The reaction O-Ni(C5H5)* + N2H4 → O-Ni(NHNH2)* + CpH (co-reactant's ligand exchange; following O-H* + NiCp2 → O-Ni(C5H5)* + CpH; the grafted Ni is bonded to one O of the surface) on silanol-terminated SiO$_2$(101) in the α-cristobalite structure, α$_{OH}$ = 4.9 OH/nm² (single silanols only) (slab model with a 1.63 nm² lateral cell) was studied in transition-state theory on ωB97M-V//r²SCAN+rVV10 (remark: r2SCAN+rVV10 missed its lab check on barriers), where its log10 of the number of barrier crossings per second per free site from the gas at 1 Torr, 200 °C equals -6.4, its log10 of the number of barrier crossings per second per free site from the gas at 1 Torr, 300 °C equals -5.2, its log10 of the number of barrier crossings per second per free site from the gas at 1 Torr, 400 °C equals -4.3, its log₁₀ of the first-order rate constant for reaction from the adsorbed state, in s⁻¹, at 100 °C equals -11.4, its log₁₀ of the first-order rate constant for reaction from the adsorbed state, in s⁻¹, at 200 °C equals -6.3 and its log₁₀ of the first-order rate constant for reaction from the adsorbed state, in s⁻¹, at 300 °C equals -3.1.